DFT (r2SCAN) predicts that the (110) surface of Ga2Te3 [Cc] (remark: may be polar) has a surface energy per unit area of 0.4 J/m^2.

DFT (r2SCAN) gives a (31-1)-oriented surface of ScTiN2 [C2/m] a surface energy per unit area of 1.4 J/m^2.

DFT (r2SCAN) predicts that the (001) surface of Bi2CuO4 [P4/ncc] has a surface energy per unit area of 0.5 J/m^2.

DFT (r2SCAN) gives a (100)-oriented surface of RbHfF5 [Cmce] a surface energy per unit area of 0.2 J/m^2.

r2SCAN+rVV10 gives the (0001) surface of NaFeAlH6 [P312] (no spin) a surface energy per unit area of 0.6 J/m^2.

r2SCAN+rVV10 predicts that a (210)-oriented surface of orthorhombic BaI2 [Pnma] has a surface energy per unit area of 0.3 J/m^2.

DFT (r2SCAN) gives the (010) surface of ZrTiCo [Pnma] (no spin) a surface energy per unit area of 2.1 J/m^2.

r2SCAN+rVV10 gives a (11-1)-oriented surface of Ag2In2TeSe3 [C2] a surface energy per unit area of 0.4 J/m^2.

r2SCAN+rVV10 predicts that a (10-14)-oriented surface of HgSn2As2 [R-3m] has a surface energy per unit area of 0.5 J/m^2.

r2SCAN+rVV10 gives a (01-13)-oriented surface of HfTaFe4 [P-3m1] a surface energy per unit area of 3.0 J/m^2.

DFT (r2SCAN) predicts that a (010)-oriented surface of Cs2Te5 [Cmcm] has a surface energy per unit area of 0.1 J/m^2.

r2SCAN+rVV10 predicts that a (102)-oriented surface of chalcopyrite MgGeP2 has a surface energy per unit area of 0.9 J/m^2.

r2SCAN+U gives a (100)-oriented surface of MgCo2O4 [Fd-3m] (no spin) a surface energy per unit area of 1.6 J/m^2.

DFT (r2SCAN) gives the (013) surface of Rb2WO4 [Pnma] a surface energy per unit area of 0.2 J/m^2.

DFT (r2SCAN) predicts that a (100)-oriented surface of TlNbTeO6 [Ima2] has a surface energy per unit area of 1.0 J/m^2.

DFT (r2SCAN) predicts that a (01-2)-oriented surface of K2Te3O7 [P-1] has a surface energy per unit area of 0.2 J/m^2.